Calculated properties

Task: estimate the strained cells' stresses (r2SCAN) result for alpha-CsSb in P212121.
Answer: input longitudinal modulus for the AMSET calculation 18 GPa

Q: What does strained cells' stresses (r2SCAN+rVV10) give for ScInS3 in No. 70 (temperature: 600, bands: hse06, carriers: holes, doping: 19)?
A: The input longitudinal modulus for the AMSET calculation is 101 GPa.

Q: What does strained cells' stresses (r2SCAN+rVV10) give for zinc carbodiimide in No. 122?
A: The input longitudinal modulus for the AMSET calculation is 112 GPa.

Task: estimate the strained cells' stresses (r2SCAN+rVV10) result for Rb2As3 in No. 69.
Answer: input longitudinal modulus for the AMSET calculation 27 GPa